Relaxed structures from a DFT study of Ta at the coincidence interface of Ir(111) with β-Si3N4(0001)

They can include metastable forms and reference structures, such as a clean host or a free molecule. Learned potentials proposed many of the starting structures, and made any amorphous part.

A periodic cell (Ir124N96Si72Ta), relaxed in r2SCAN with the first 67 atoms held:
293
Lattice="13.5935 0 0 -6.7967 11.7723 0 -0.6622 -0.2067 22.9038" pbc="T T T"
Ir -0.175 1.789 1.442
Ir 5.171 1.795 1.435
Ir 10.735 1.868 1.389
Ir 0.954 4.197 1.37
Ir -2.969 6.338 1.383
Ir -3.002 11.196 1.44
Ir -0.253 11.193 1.434
Ir 9.219 4.051 1.47
Ir 7.773 6.46 1.53
Ir -0.32 6.565 1.455
Ir 2.485 6.605 1.521
Ir 5.256 11.116 1.526
Ir -1.621 4.132 1.635
Ir 3.691 4.161 1.587
Ir 6.486 4.155 1.584
Ir -4.312 8.729 1.578
Ir 1.13 8.877 1.57
Ir 3.842 8.855 1.643
Ir -5.702 11.151 1.582
Ir 2.544 11.29 1.57
Ir 2.469 1.737 1.694
Ir 7.839 1.787 1.68
Ir 5.148 6.513 1.658
Ir 6.515 8.815 1.656
Ir -1.596 8.893 1.679
Si 2.797 -0.15 20.997
N 4.523 0.003 20.964
N 11.264 1.145 21
N 2.027 1.412 20.97
N 6.979 1.462 20.963
Si 5.244 1.575 20.997
N 0.154 5.288 21.009
N 8.917 5.367 21.014
N -2.249 8.92 20.965
N 1.953 9.21 21.017
N 6.962 9.413 21.047
Si -1.275 10.36 20.984
Si -1.239 2.528 21.108
Si 9.57 3.732 21.108
N 4.636 4.958 21.062
Si -1.589 5.54 21.111
Si 5.614 6.447 21.135
Si 2.742 7.613 21.112
Si 5.185 9.518 21.121
N -2.284 3.933 21.216
N 4.514 7.858 21.194
N 8.872 -0.081 22.366
Si 10.645 0.282 22.378
Si 7.887 1.444 22.43
Si 1.595 2.211 22.436
N 4.719 2.359 22.413
N 2.426 3.825 22.381
Si 4.23 4.003 22.446
Si 1.222 5.179 22.379
Si 8.481 6.345 22.387
N 6.786 6.453 22.375
N 2.162 6.594 22.355
N -4.546 8.063 22.375
Si -2.733 8.147 22.429
Si -5.604 9.538 22.435
Si 1.342 10.043 22.408
N -0.333 10.408 22.403
N 4.593 10.528 22.363
N -4.419 10.777 22.409
N -0.151 2.511 22.5
N 9.013 2.805 22.5
N -2.12 6.487 22.5
Ir 11.981 1.029 3.634
Ir 1.072 5.695 3.632
Ir 9.276 5.689 3.648
Ir 3.863 0.97 3.737
Ir 6.499 0.971 3.743
Ir 5.146 3.346 3.747
Ir -4.331 10.396 3.74
Ir 1.107 10.445 3.74
Ir -1.624 10.467 3.74
Ir 1.072 0.992 3.802
Ir 9.279 1.035 3.808
Ir -0.26 3.346 3.787
Ir 2.423 3.345 3.825
Ir 7.905 3.37 3.784
Ir 10.62 3.366 3.811
Ir -1.614 5.7 3.783
Ir 3.771 5.714 3.78
Ir 6.529 5.689 3.787
Ir -2.969 8.036 3.807
Ir -0.25 8.049 3.774
Ir 7.903 8.033 3.772
Ir 2.435 8.078 3.771
Ir 5.168 8.065 3.824
Ir 6.548 10.425 3.799
Ir 3.839 10.457 3.763
Ir 7.904 0.229 5.94
Ir 3.824 2.566 5.95
Ir -4.364 7.266 5.948
Ir -0.28 0.206 6.015
Ir 2.435 0.215 5.978
Ir 5.162 0.222 5.992
Ir 10.632 0.207 5.989
Ir -1.636 2.555 5.96
Ir 1.081 2.555 6.014
Ir 6.546 2.569 5.969
Ir 9.259 2.592 6.004
Ir -2.999 4.941 5.976
Ir -0.247 4.918 5.97
Ir 2.448 4.93 5.969
Ir 5.154 4.907 5.966
Ir 7.881 4.94 5.989
Ir -1.613 7.261 5.959
Ir 1.122 7.278 5.977
Ir 3.798 7.281 6.01
Ir 6.526 7.267 6.011
Ir -5.696 9.617 5.961
Ir -2.995 9.629 5.958
Ir -0.266 9.635 5.952
Ir 2.454 9.64 5.968
Ir 5.182 9.636 6.023
Ir -0.25 6.491 8.142
Ir -1.631 8.825 8.12
Ir 1.09 8.844 8.145
Ir -2.99 11.182 8.136
Ir 2.475 11.209 8.149
Ir -0.194 11.255 8.144
Ir -0.279 1.765 8.234
Ir 5.182 1.794 8.173
Ir 7.908 1.802 8.182
Ir 10.641 1.806 8.221
Ir 1.088 4.144 8.202
Ir 3.796 4.132 8.163
Ir 6.534 4.137 8.184
Ir -1.616 4.159 8.153
Ir 9.261 4.165 8.224
Ir -3.055 6.539 8.189
Ir 5.152 6.465 8.181
Ir -4.36 8.838 8.235
Ir 3.792 8.838 8.191
Ir 6.513 8.844 8.224
Ir -5.712 11.223 8.21
Ir 2.451 1.742 8.252
Ir 2.417 6.488 8.342
Ir 7.9 6.531 8.261
Ir 5.169 11.171 8.324
Ir -1.495 10.417 10.172
Ir 9.273 1.003 10.332
Ir 2.462 3.365 10.318
Ir -1.684 5.859 10.254
Ir -0.284 8.038 10.292
Ir 5.064 7.979 10.335
Ir 3.944 0.914 10.382
Ir 6.723 0.982 10.44
Ir -0.212 3.246 10.417
Ir 5.206 3.292 10.409
Ir 7.947 3.365 10.418
Ir 10.691 3.429 10.41
Ir 6.529 5.692 10.386
Ir 1.164 10.393 10.36
Ir -4.317 10.468 10.357
Ir 11.886 0.932 10.485
Ir 3.817 5.571 10.483
Ir 9.211 5.809 10.501
Ir 7.835 8.123 10.488
Ir 6.578 10.452 10.505
Ta 1.131 1.052 10.649
Ir 0.963 5.622 10.567
Ir -2.926 8.199 10.589
Ir 2.309 8.002 10.665
Ir 3.799 10.347 10.667
N 2.172 9.66 11.97
Si 5.191 1.841 12.412
N 7.016 9.312 12.358
Si 5.248 9.519 12.444
Si -1.41 10.38 12.436
N 4.355 0.204 12.502
N 11.571 1.101 12.516
N 1.701 1.211 12.546
N 6.826 1.351 12.503
Si -1.163 2.577 12.505
Si 9.391 3.758 12.453
N -2.383 3.869 12.502
N 0.156 5.41 12.521
N 8.995 5.411 12.524
Si -1.567 5.523 12.498
Si 5.793 6.305 12.474
Si 3.23 6.896 12.508
N 4.784 7.818 12.472
N -2.325 8.902 12.495
Si -4.142 11.512 12.486
N 4.263 5.4 12.653
Si 1.557 10.219 13.646
N 9.081 0.047 13.69
N -0.233 10.327 13.749
Si 10.864 0.214 13.787
Si 7.965 1.421 13.778
N 2.211 3.898 13.775
N -4.565 7.861 13.831
Si -5.582 9.281 13.817
Si 1.477 2.29 13.871
N 4.717 2.632 13.882
N 8.96 2.872 13.877
Si 3.922 4.184 13.889
Si 1.161 5.329 13.872
Si 8.394 6.244 13.876
N -2.088 6.408 13.907
N 2.243 6.737 13.911
Si -2.813 8.014 13.851
N 4.763 10.358 13.882
N -4.552 10.673 13.933
N -0.226 2.603 13.966
N 6.642 6.32 13.954
N 2.013 9.312 15.143
N 4.527 0.014 15.219
Si -1.222 10.328 15.237
N 11.326 1.048 15.281
N 2.014 1.438 15.31
N 6.999 1.446 15.264
Si 5.24 1.658 15.266
Si -1.257 2.504 15.341
Si 9.526 3.738 15.305
N -2.305 3.925 15.3
N 4.493 5 15.337
N 0.189 5.384 15.327
N 8.84 5.362 15.328
Si -1.579 5.546 15.331
Si 5.563 6.408 15.334
Si 2.737 7.687 15.268
N 4.514 7.849 15.251
N -2.26 8.886 15.285
N 7.002 9.284 15.274
Si 5.246 9.471 15.301
Si -4.043 11.592 15.309
Si 1.538 10.158 16.639
N 9.048 0.004 16.671
Si 10.813 0.189 16.706
Si 7.999 1.439 16.695
Si 1.522 2.318 16.735
N 4.754 2.51 16.718
N 9.03 2.884 16.747
N 2.243 3.944 16.733
Si 1.201 5.388 16.737
Si 8.327 6.231 16.743
N 2.22 6.849 16.724
N -4.547 7.854 16.732
Si -2.78 8.041 16.72
Si -5.595 9.284 16.72
N -0.229 10.316 16.672
N 4.748 10.339 16.735
N -4.563 10.734 16.734
N -0.249 2.483 16.77
Si 4.01 4.124 16.756
N -2.055 6.42 16.764
N 6.555 6.405 16.767
N 4.519 0.005 18.118
N 7.012 1.456 18.138
Si 5.239 1.629 18.145
N -2.262 8.892 18.148
N 2.016 9.294 18.11
Si -1.228 10.342 18.121
N 11.322 1.043 18.152
N 2.01 1.445 18.162
Si -1.244 2.491 18.202
Si 9.543 3.744 18.191
N -2.285 3.929 18.219
N 4.53 4.979 18.192
N 0.207 5.395 18.173
N 8.803 5.357 18.177
Si -1.562 5.552 18.201
Si 5.561 6.428 18.209
Si 2.748 7.675 18.172
N 4.513 7.857 18.197
N 6.998 9.312 18.165
Si 5.228 9.479 18.187
Si -4.047 11.593 18.157
N 9.051 0 19.613
Si 10.815 0.194 19.587
Si 8.013 1.446 19.572
Si 1.52 2.321 19.59
N -0.252 2.482 19.642
N 4.748 2.496 19.581
N 9.04 2.896 19.636
N 2.254 3.945 19.647
Si 4.037 4.118 19.626
Si 1.202 5.38 19.6
Si 8.321 6.23 19.606
N -2.047 6.415 19.641
N 6.561 6.431 19.636
N 2.25 6.808 19.607
N -4.558 7.858 19.637
Si -2.784 8.033 19.579
Si -5.606 9.31 19.608
Si 1.524 10.142 19.566
N -0.235 10.331 19.556
N 4.728 10.345 19.617
N -4.553 10.734 19.585

A periodic cell (Ir124N96Si72Ta), relaxed in r2SCAN with the first 67 atoms held:
293
Lattice="13.5935 0 0 -6.7967 11.7723 0 -0.6622 -0.2067 22.9038" pbc="T T T"
Ir -0.175 1.789 1.442
Ir 5.171 1.795 1.435
Ir 10.735 1.868 1.389
Ir 0.954 4.197 1.37
Ir -2.969 6.338 1.383
Ir -3.002 11.196 1.44
Ir -0.253 11.193 1.434
Ir 9.219 4.051 1.47
Ir 7.773 6.46 1.53
Ir -0.32 6.565 1.455
Ir 2.485 6.605 1.521
Ir 5.256 11.116 1.526
Ir -1.621 4.132 1.635
Ir 3.691 4.161 1.587
Ir 6.486 4.155 1.584
Ir -4.312 8.729 1.578
Ir 1.13 8.877 1.57
Ir 3.842 8.855 1.643
Ir -5.702 11.151 1.582
Ir 2.544 11.29 1.57
Ir 2.469 1.737 1.694
Ir 7.839 1.787 1.68
Ir 5.148 6.513 1.658
Ir 6.515 8.815 1.656
Ir -1.596 8.893 1.679
Si 2.797 -0.15 20.997
N 4.523 0.003 20.964
N 11.264 1.145 21
N 2.027 1.412 20.97
N 6.979 1.462 20.963
Si 5.244 1.575 20.997
N 0.154 5.288 21.009
N 8.917 5.367 21.014
N -2.249 8.92 20.965
N 1.953 9.21 21.017
N 6.962 9.413 21.047
Si -1.275 10.36 20.984
Si -1.239 2.528 21.108
Si 9.57 3.732 21.108
N 4.636 4.958 21.062
Si -1.589 5.54 21.111
Si 5.614 6.447 21.135
Si 2.742 7.613 21.112
Si 5.185 9.518 21.121
N -2.284 3.933 21.216
N 4.514 7.858 21.194
N 8.872 -0.081 22.366
Si 10.645 0.282 22.378
Si 7.887 1.444 22.43
Si 1.595 2.211 22.436
N 4.719 2.359 22.413
N 2.426 3.825 22.381
Si 4.23 4.003 22.446
Si 1.222 5.179 22.379
Si 8.481 6.345 22.387
N 6.786 6.453 22.375
N 2.162 6.594 22.355
N -4.546 8.063 22.375
Si -2.733 8.147 22.429
Si -5.604 9.538 22.435
Si 1.342 10.043 22.408
N -0.333 10.408 22.403
N 4.593 10.528 22.363
N -4.419 10.777 22.409
N -0.151 2.511 22.5
N 9.013 2.805 22.5
N -2.12 6.487 22.5
Ir 11.982 1.031 3.64
Ir 1.072 5.695 3.632
Ir 9.275 5.689 3.644
Ir 3.864 0.974 3.739
Ir 6.496 0.976 3.74
Ir 5.145 3.348 3.749
Ir -4.33 10.396 3.741
Ir 1.109 10.449 3.736
Ir -1.627 10.468 3.737
Ir 1.071 0.996 3.796
Ir 9.278 1.039 3.807
Ir -0.26 3.349 3.788
Ir 2.427 3.345 3.83
Ir 7.9 3.371 3.786
Ir 10.621 3.369 3.811
Ir -1.613 5.703 3.784
Ir 3.774 5.711 3.784
Ir 6.528 5.688 3.788
Ir -2.971 8.037 3.812
Ir -0.253 8.048 3.771
Ir 7.906 8.028 3.763
Ir 2.436 8.078 3.768
Ir 5.169 8.063 3.825
Ir 6.551 10.424 3.802
Ir 3.842 10.458 3.761
Ir 7.906 0.232 5.932
Ir -0.256 9.644 5.93
Ir -0.284 0.212 6.005
Ir 2.435 0.214 5.973
Ir 5.165 0.218 5.989
Ir 10.629 0.208 5.986
Ir -1.627 2.549 5.973
Ir 1.078 2.56 6.009
Ir 3.809 2.56 5.979
Ir 6.544 2.569 5.972
Ir 9.263 2.591 6.001
Ir -2.995 4.934 5.969
Ir -0.246 4.922 5.971
Ir 2.448 4.935 5.971
Ir 5.15 4.906 5.974
Ir 7.882 4.943 5.993
Ir -4.367 7.277 5.954
Ir -1.612 7.273 5.965
Ir 1.12 7.283 5.973
Ir 3.796 7.284 6.009
Ir 6.527 7.269 6.017
Ir -5.707 9.634 5.96
Ir -2.991 9.628 5.962
Ir 2.456 9.642 5.961
Ir 5.177 9.637 6.019
Ir -0.257 6.494 8.139
Ir 1.084 8.853 8.125
Ir -2.985 11.183 8.13
Ir -0.188 11.249 8.131
Ir 2.468 1.756 8.231
Ir 5.188 1.787 8.176
Ir 7.913 1.795 8.182
Ir 10.645 1.801 8.221
Ir 3.796 4.14 8.184
Ir 6.541 4.136 8.187
Ir -1.614 4.155 8.157
Ir 1.088 4.151 8.2
Ir 9.26 4.155 8.221
Ir -3.047 6.506 8.151
Ir 5.151 6.469 8.185
Ir -4.346 8.824 8.219
Ir -1.665 8.812 8.17
Ir 3.786 8.839 8.19
Ir 6.511 8.848 8.225
Ir -5.725 11.214 8.204
Ir 2.474 11.205 8.151
Ir -0.276 1.758 8.251
Ir 2.414 6.491 8.343
Ir 7.904 6.527 8.267
Ir 5.17 11.172 8.324
Ir -1.5 10.447 10.177
Ir 9.294 1.003 10.325
Ir 2.45 3.342 10.334
Ir -1.69 5.882 10.256
Ir -0.246 8.029 10.273
Ir 5.056 7.993 10.335
Ir -4.318 10.478 10.324
Ir 3.921 0.929 10.402
Ir 6.72 0.997 10.439
Ir -0.227 3.254 10.42
Ir 5.216 3.289 10.41
Ir 7.936 3.346 10.426
Ir 10.685 3.44 10.413
Ir 6.533 5.694 10.386
Ir 1.152 10.379 10.352
Ir 11.898 0.943 10.484
Ir 1.166 1.061 10.508
Ir 3.807 5.555 10.478
Ir 9.211 5.829 10.518
Ir 7.84 8.113 10.493
Ir 6.58 10.422 10.486
Ir 0.952 5.634 10.569
Ir 2.33 8 10.664
Ta -2.93 8.219 10.747
Ir 3.792 10.36 10.664
N 2.168 9.66 11.967
Si 5.174 1.827 12.416
N 7.017 9.296 12.359
Si 5.251 9.52 12.437
Si -1.435 10.397 12.447
N 4.319 0.194 12.506
N 11.571 1.098 12.508
N 1.691 1.23 12.506
N 6.805 1.326 12.513
Si -1.178 2.583 12.499
Si 9.374 3.755 12.451
N -2.399 3.877 12.504
N 0.144 5.412 12.524
N 8.98 5.41 12.531
Si -1.577 5.53 12.505
Si 5.789 6.307 12.47
Si 3.229 6.897 12.512
N 4.781 7.82 12.471
Si -4.209 11.546 12.452
N 4.259 5.401 12.649
N -2.368 8.903 12.56
Si 1.55 10.218 13.643
N 9.075 0.045 13.686
Si 10.861 0.212 13.781
Si 7.954 1.416 13.777
Si 1.463 2.295 13.822
N 2.203 3.909 13.767
N -4.568 7.856 13.842
Si -5.589 9.283 13.816
N -0.246 10.315 13.75
N 4.711 2.634 13.881
N 8.948 2.87 13.878
Si 3.914 4.186 13.886
Si 1.154 5.332 13.872
Si 8.382 6.239 13.885
N -2.091 6.412 13.929
N 2.236 6.742 13.91
Si -2.821 8.009 13.93
N 4.763 10.357 13.877
N -4.567 10.678 13.91
N -0.238 2.617 13.953
N 6.633 6.321 13.955
N 2.007 9.313 15.142
N 4.521 0.013 15.214
Si -1.224 10.334 15.247
N 11.322 1.047 15.274
N 2.003 1.442 15.277
N 6.993 1.442 15.266
Si 5.234 1.659 15.264
Si -1.261 2.503 15.333
Si 9.519 3.734 15.306
N -2.312 3.923 15.303
N 4.487 5 15.335
N 0.184 5.386 15.331
N 8.832 5.359 15.333
Si -1.582 5.54 15.345
Si 5.556 6.408 15.334
Si 2.731 7.689 15.268
N 4.509 7.85 15.251
N -2.264 8.891 15.326
N 6.998 9.281 15.274
Si 5.242 9.471 15.298
Si -4.054 11.597 15.287
Si 1.537 10.159 16.64
N 9.047 0.005 16.67
Si 10.812 0.189 16.702
Si 7.995 1.437 16.695
Si 1.519 2.316 16.714
N 4.75 2.509 16.718
N 9.026 2.882 16.748
N 2.241 3.943 16.727
Si 1.2 5.387 16.738
Si 8.321 6.229 16.748
N 2.217 6.849 16.725
N -4.55 7.853 16.738
Si -5.598 9.287 16.718
N -0.23 10.319 16.678
N 4.746 10.339 16.732
N -4.567 10.738 16.721
N -0.252 2.482 16.762
Si 4.006 4.124 16.754
N -2.059 6.417 16.776
N 6.55 6.404 16.767
Si -2.784 8.038 16.75
N 4.517 0.005 18.116
N 11.322 1.042 18.149
N 2.008 1.445 18.148
N 7.01 1.455 18.139
Si 5.237 1.629 18.144
N 2.015 9.294 18.11
Si -1.229 10.344 18.126
Si -4.05 11.594 18.148
Si -1.243 2.489 18.198
Si 9.541 3.742 18.191
N -2.286 3.926 18.221
N 4.527 4.978 18.192
N 0.206 5.393 18.175
N 8.8 5.355 18.18
Si -1.562 5.547 18.208
Si 5.558 6.428 18.209
Si 2.747 7.675 18.172
N 4.511 7.858 18.197
N -2.263 8.894 18.164
N 6.997 9.314 18.164
Si 5.227 9.48 18.185
N 9.051 0 19.612
Si 10.815 0.194 19.586
Si 8.012 1.446 19.572
Si 1.52 2.319 19.583
N -0.252 2.481 19.639
N 4.747 2.496 19.581
N 9.04 2.895 19.636
N 2.254 3.943 19.645
Si 4.036 4.118 19.626
Si 1.203 5.378 19.601
Si 8.319 6.229 19.607
N -2.049 6.414 19.645
N 6.56 6.43 19.635
N 2.249 6.808 19.608
N -4.56 7.858 19.639
Si -2.787 8.031 19.588
Si -5.606 9.312 19.608
Si 1.525 10.143 19.567
N -0.234 10.333 19.558
N 4.727 10.345 19.616
N -4.554 10.736 19.581

A periodic cell (Ir124N96Si72Ta), relaxed in r2SCAN with the first 67 atoms held:
293
Lattice="13.5935 0 0 -6.7967 11.7723 0 -0.6622 -0.2067 22.9038" pbc="T T T"
Ir -0.175 1.789 1.442
Ir 5.171 1.795 1.435
Ir 10.735 1.868 1.389
Ir 0.954 4.197 1.37
Ir -2.969 6.338 1.383
Ir -3.002 11.196 1.44
Ir -0.253 11.193 1.434
Ir 9.219 4.051 1.47
Ir 7.773 6.46 1.53
Ir -0.32 6.565 1.455
Ir 2.485 6.605 1.521
Ir 5.256 11.116 1.526
Ir -1.621 4.132 1.635
Ir 3.691 4.161 1.587
Ir 6.486 4.155 1.584
Ir -4.312 8.729 1.578
Ir 1.13 8.877 1.57
Ir 3.842 8.855 1.643
Ir -5.702 11.151 1.582
Ir 2.544 11.29 1.57
Ir 2.469 1.737 1.694
Ir 7.839 1.787 1.68
Ir 5.148 6.513 1.658
Ir 6.515 8.815 1.656
Ir -1.596 8.893 1.679
Si 2.797 -0.15 20.997
N 4.523 0.003 20.964
N 11.264 1.145 21
N 2.027 1.412 20.97
N 6.979 1.462 20.963
Si 5.244 1.575 20.997
N 0.154 5.288 21.009
N 8.917 5.367 21.014
N -2.249 8.92 20.965
N 1.953 9.21 21.017
N 6.962 9.413 21.047
Si -1.275 10.36 20.984
Si -1.239 2.528 21.108
Si 9.57 3.732 21.108
N 4.636 4.958 21.062
Si -1.589 5.54 21.111
Si 5.614 6.447 21.135
Si 2.742 7.613 21.112
Si 5.185 9.518 21.121
N -2.284 3.933 21.216
N 4.514 7.858 21.194
N 8.872 -0.081 22.366
Si 10.645 0.282 22.378
Si 7.887 1.444 22.43
Si 1.595 2.211 22.436
N 4.719 2.359 22.413
N 2.426 3.825 22.381
Si 4.23 4.003 22.446
Si 1.222 5.179 22.379
Si 8.481 6.345 22.387
N 6.786 6.453 22.375
N 2.162 6.594 22.355
N -4.546 8.063 22.375
Si -2.733 8.147 22.429
Si -5.604 9.538 22.435
Si 1.342 10.043 22.408
N -0.333 10.408 22.403
N 4.593 10.528 22.363
N -4.419 10.777 22.409
N -0.151 2.511 22.5
N 9.013 2.805 22.5
N -2.12 6.487 22.5
Ir 11.982 1.025 3.64
Ir 1.071 5.69 3.632
Ir 9.276 5.685 3.647
Ir 3.863 0.968 3.739
Ir 6.497 0.967 3.742
Ir 5.145 3.342 3.748
Ir -4.331 10.39 3.741
Ir 1.108 10.443 3.738
Ir -1.623 10.464 3.739
Ir 1.074 0.987 3.797
Ir 9.281 1.03 3.805
Ir -0.26 3.342 3.787
Ir 2.428 3.339 3.833
Ir 7.906 3.364 3.788
Ir 10.625 3.362 3.81
Ir -1.615 5.694 3.785
Ir 3.774 5.706 3.78
Ir 6.528 5.682 3.786
Ir -2.968 8.03 3.808
Ir -0.252 8.045 3.772
Ir 7.906 8.026 3.768
Ir 2.434 8.074 3.768
Ir 5.169 8.059 3.826
Ir 6.555 10.421 3.803
Ir 3.838 10.455 3.759
Ir 7.906 0.221 5.938
Ir -0.282 0.198 6.017
Ir 2.434 0.207 5.979
Ir 5.167 0.215 5.99
Ir 10.636 0.199 5.989
Ir -1.624 2.54 5.977
Ir 1.091 2.559 5.995
Ir 3.81 2.554 5.978
Ir 6.539 2.564 5.965
Ir 9.246 2.593 5.982
Ir -2.992 4.928 5.985
Ir -0.245 4.912 5.972
Ir 2.452 4.929 5.968
Ir 5.15 4.9 5.975
Ir 7.883 4.936 5.988
Ir -4.362 7.261 5.953
Ir -1.61 7.254 5.957
Ir 1.125 7.27 5.975
Ir 3.798 7.273 6.005
Ir 6.526 7.258 6.011
Ir -5.698 9.623 5.981
Ir -2.993 9.621 5.954
Ir -0.266 9.628 5.951
Ir 2.457 9.634 5.968
Ir 5.181 9.61 5.994
Ir -0.252 6.485 8.138
Ir -1.629 8.817 8.119
Ir 1.094 8.838 8.14
Ir -2.983 11.176 8.131
Ir -0.189 11.248 8.143
Ir 2.479 11.205 8.141
Ir 2.474 1.75 8.231
Ir -0.278 1.762 8.238
Ir 5.189 1.783 8.174
Ir 7.917 1.796 8.175
Ir 10.651 1.786 8.225
Ir -1.605 4.134 8.16
Ir 1.088 4.136 8.21
Ir 3.79 4.132 8.186
Ir 6.541 4.126 8.186
Ir 9.262 4.15 8.222
Ir -3.043 6.528 8.197
Ir 5.152 6.464 8.188
Ir 7.903 6.51 8.249
Ir -4.35 8.823 8.226
Ir 3.794 8.83 8.188
Ir 6.51 8.836 8.225
Ir -5.716 11.21 8.223
Ir 2.418 6.483 8.345
Ir 5.17 11.173 8.325
Ir -1.667 5.809 10.245
Ir -1.486 10.402 10.172
Ir 9.28 0.97 10.313
Ir 2.442 3.329 10.337
Ir -0.295 8.027 10.29
Ir 5.076 7.989 10.333
Ir -4.333 10.449 10.349
Ir 3.949 0.898 10.396
Ir 6.69 0.976 10.444
Ir -0.261 3.259 10.419
Ir 5.207 3.277 10.408
Ir 7.952 3.347 10.419
Ir 10.674 3.43 10.409
Ir 6.528 5.683 10.388
Ir 1.163 10.374 10.353
Ir 1.161 1.034 10.499
Ir 3.805 5.551 10.477
Ir 9.204 5.805 10.501
Ir 7.872 8.068 10.47
Ir 6.607 10.403 10.501
Ta 11.937 0.876 10.608
Ir 0.974 5.63 10.596
Ir -2.934 8.204 10.598
Ir 3.774 10.345 10.647
Ir 2.29 7.961 10.669
N 2.165 9.656 11.973
Si 5.174 1.843 12.419
N 6.991 9.343 12.38
Si 5.232 9.545 12.445
Si -1.429 10.396 12.44
N 4.329 0.207 12.49
N 11.597 1.122 12.547
N 1.707 1.257 12.5
N 6.808 1.346 12.509
Si -1.17 2.665 12.544
Si 9.36 3.778 12.451
N -2.417 3.903 12.524
N 0.142 5.439 12.533
N 8.975 5.433 12.526
Si -1.583 5.554 12.501
Si 5.787 6.325 12.47
Si 3.229 6.907 12.518
N 4.775 7.837 12.471
N -2.337 8.913 12.495
Si -4.201 11.563 12.453
N 4.258 5.415 12.649
Si 1.553 10.232 13.64
N 9.082 0.068 13.687
N -0.241 10.34 13.747
Si 10.86 0.239 13.828
Si 7.954 1.433 13.778
Si 1.471 2.311 13.827
N 2.204 3.926 13.771
N -4.577 7.883 13.833
Si -5.595 9.306 13.814
N 4.711 2.648 13.883
N 8.949 2.885 13.878
Si 3.915 4.201 13.889
Si 1.155 5.351 13.88
Si 8.383 6.266 13.878
N -2.102 6.43 13.913
N 2.239 6.755 13.917
Si -2.828 8.035 13.856
N 4.75 10.383 13.89
N -4.571 10.702 13.909
N -0.23 2.643 13.982
N 6.631 6.339 13.953
N 2.007 9.329 15.143
N 4.521 0.028 15.212
Si -1.227 10.343 15.237
N 11.323 1.068 15.308
N 2.006 1.457 15.281
N 6.993 1.457 15.266
Si 5.233 1.671 15.266
Si 9.517 3.753 15.305
N -2.313 3.942 15.306
N 4.489 5.014 15.337
N 0.181 5.405 15.332
N 8.831 5.377 15.327
Si -1.587 5.565 15.334
Si 5.557 6.424 15.335
Si 2.732 7.705 15.272
N 4.509 7.867 15.253
N -2.269 8.904 15.288
N 6.995 9.302 15.277
Si 5.24 9.488 15.304
Si -4.053 11.61 15.289
Si -1.259 2.526 15.358
Si 1.533 10.169 16.64
N 9.045 0.016 16.675
Si 10.809 0.199 16.723
Si 7.995 1.45 16.695
Si 1.522 2.329 16.719
N 4.75 2.52 16.72
N 9.025 2.895 16.746
N 2.241 3.957 16.728
Si 1.198 5.401 16.738
Si 8.322 6.243 16.745
N 2.217 6.861 16.726
N -4.552 7.867 16.732
Si -2.787 8.055 16.723
Si -5.599 9.299 16.717
N -0.234 10.327 16.672
N 4.743 10.351 16.741
N -4.567 10.749 16.721
N -0.248 2.496 16.777
Si 4.007 4.136 16.754
N -2.061 6.433 16.768
N 6.55 6.416 16.768
N 4.517 0.013 18.115
N 7.009 1.463 18.139
Si 5.236 1.636 18.144
N 2.014 9.301 18.109
Si -1.231 10.349 18.121
Si -4.049 11.601 18.149
N 11.321 1.051 18.163
N 2.01 1.453 18.151
Si -1.244 2.499 18.209
Si 9.54 3.751 18.191
N -2.287 3.936 18.221
N 4.528 4.985 18.194
N 0.204 5.403 18.174
N 8.801 5.365 18.176
Si -1.565 5.559 18.202
Si 5.559 6.435 18.21
Si 2.746 7.683 18.173
N 4.511 7.864 18.199
N -2.266 8.901 18.151
N 6.997 9.321 18.165
Si 5.227 9.485 18.189
N 9.05 0.003 19.615
Si 10.814 0.195 19.592
Si 8.011 1.45 19.571
Si 1.522 2.323 19.586
N -0.25 2.486 19.645
N 4.747 2.499 19.583
N 9.039 2.9 19.634
N 2.254 3.947 19.645
Si 4.036 4.121 19.625
Si 1.201 5.383 19.6
Si 8.32 6.233 19.607
N -2.049 6.419 19.643
N 6.561 6.434 19.636
N 2.249 6.812 19.607
N -4.559 7.862 19.638
Si -2.786 8.037 19.58
Si -5.606 9.315 19.606
Si 1.522 10.145 19.568
N -0.236 10.335 19.556
N 4.726 10.347 19.62
N -4.554 10.74 19.58
